Calculated properties

| crystal | space group | case | functional | remark | distance from the Pt atom to its nearest neighbour, F (charge +4) [Å] | distance from the Pt atom to its nearest neighbour, F (charge +3) [Å] |
|---|---|---|---|---|---|---|
| CaF2 | Fm-3m | interstitial Pt | r²SCAN | the guest may have taken a host atom's site | 1.92 | 1.97 |